La$_3$Au$_3$BiSbPH$_3$ (space group R3) by HSE06 -> theoretical VBM–CBM gap 0.63 eV
ZrPt2S2Te4 (space group P3m1), at 0.5 GPa by HSE06 -> theoretical VBM–CBM gap 0.00 eV
PdNi$_2$Al$_3$ (space group P4/mmm) by PBEsol -> theoretical VBM–CBM gap 0.00 eV
CuAgAl$_2$O$_4$ (space group P$\bar{6}$m2), 1 + 1 superlattice by WC -> theoretical VBM–CBM gap 1.09 eV